Computed values

According to HSE06, an O vacancy decorated with NH near the interface of amorphous HfO$_2$ on amorphous In$_2$O$_3$ (in the amorphous HfO$_2$, 1.0 Å away from interface 1) (remark: one site in one model; the passivant doesn't stay bonded at the defect; not checked against measurements) has a binding energy with respect to a gas-phase NH radical, positive when bound, with charge q = +1 before and after of 4.01 eV.

At the HSE06 level, an O vacancy decorated with NH near the interface of amorphous SiO$_2$ on amorphous InGaZnO$_4$ (in the amorphous InGaZnO$_4$, 1.2 Å away from interface 2) (remark: one site in one model; includes a wider rearrangement of the stack; a lower structure may be missing; not checked against measurements) shows an energy gained on binding a free NH radical with the Fermi energy at midgap in amorphous InGaZnO$_4$ of 2.99 eV.

According to r²SCAN, an O vacancy with added NH near the interface of amorphous Al2O3 on amorphous InGa3Zn2O8 (0.3 Å into the amorphous InGa3Zn2O8 from interface 1) (remark: one site in one model; the passivant doesn't stay bonded at the defect; not checked against measurements) has a binding energy with respect to a gas-phase NH radical, positive when bound, with charge q = +1 before and after of 3.45 eV.

At the HSE06 level, an O vacancy decorated with NH near the interface of amorphous Al$_2$O$_3$ on amorphous InGaZnO$_4$ (in the amorphous Al$_2$O$_3$, 0.4 Å away from interface 2) (remark: one site in one model; the passivant doesn't stay bonded at the defect; not checked against measurements) shows a binding energy with respect to a gas-phase NH radical, positive when bound, with charge q = +1 before and after of 4.01 eV.